{"compound": "layered hexagonal GaN alloyed with Sr and Ge (8.33% and 8.33% of the cation sublattice, respectively), flat layers imposed", "system": "fully relaxed, single Ga40Sr4Ge4N48 SQS", "method": "GGA-PBEsol", "remark": "not checked against measurements", "a-axis lattice parameter [Å]": 3.403, "cell length c [Å]": 4.665}